Calculated properties

phonons at Γ and the response to a field (r2SCAN) predicts that PbBiTe4 in P-3m1, #164 (temperature: 600, bands: hse06, carriers: holes, doping: 19) has a polar phonon's effective energy of 15 meV.